Simulation summary

Calculations on monoclinic P21/c ZrO2 with 6.25% cation-site Gd doping and 1.56% of O sites vacant for charge compensation (clamped to the polar phase's (111) plane at +2% biaxial strain, in its own lowest orientation, one quasi-random Zr30Gd2O63 cell) with HSE06 on r²SCAN+rVV10 geometries (remark: not checked against measurements; 4f levels left out) yield a highest filled level relative to the polar Pca21 film's (aligned at the anions) of -0.16 eV and a lowest empty level relative to the polar Pca21 film's (aligned at the anions) of -0.08 eV. With HSE06 on r²SCAN+rVV10 geometries, we obtain for tetragonal (P42/nmc) Hf0.5Zr0.5O2 with La on 6.25% of the cation sites and compensating vacancies on 1.56% of the O sites (clamped to the polar phase's (111) plane at -1% biaxial strain, in its own lowest orientation, one quasi-random Hf15Zr15La2O63 cell) (remark: not checked against measurements; the tetragonal cell is distorted, and is tetragonal only on average) a highest filled level relative to the polar Pca21 film's (aligned at the anions) of -0.09 eV and a lowest empty level relative to the polar Pca21 film's (aligned at the anions) of 0.54 eV. Calculations on antipolar orthorhombic (Pbca) HfO2 with Ba on 3.12% of the cation sites and compensating vacancies on 1.56% of the O sites (clamped to the polar phase's (111) plane at -3% biaxial strain, in its own lowest orientation, one quasi-random Hf31BaO63 cell) with HSE06 on r²SCAN+rVV10 geometries (remark: not checked against measurements) yield a highest filled level relative to the polar Pca21 film's (aligned at the anions) of -0.06 eV and a lowest empty level relative to the polar Pca21 film's (aligned at the anions) of 0.21 eV. Calculations on ZrO2 (polar orthorhombic Pca2₁) doped with Sc on 6.25% of the cation sublattice and charge-balanced by vacancies on 1.56% of O sites (clamped to the polar phase's (111) plane at -3% biaxial strain, in its own lowest orientation, one quasi-random Zr30Sc2O63 cell) with HSE06 on r²SCAN+rVV10 geometries (remark: not checked against measurements) yield a highest filled level relative to the polar Pca21 film's (aligned at the anions) of 0.00 eV and a lowest empty level relative to the polar Pca21 film's (aligned at the anions) of 0.01 eV.